DFT results

Crystal; Symmetry; Case; Functional; Remark; Result
garnet Al5O12Y3; -; oxygen-vacancy-assisted migration of oxygen-site nitrogen, +1 charge state; r2SCAN; this method missed its lab check; energy barrier for migration in three dimensions 1.43 eV
Al7GaN8; Cm; nitrogen vacancy (V_N), Wyckoff position 4b at (0.15, 0.25, 0.17); r2SCAN with HSE06 band edges; -; "number of unpaired spins in charge state +3 0.00; number of unpaired spins in charge state +2 1; number of unpaired spins in charge state +1 0.00; number of unpaired spins in charge state 0 1; number of unpaired spins in charge state -1 0.00; number of unpaired spins in charge state -2 1"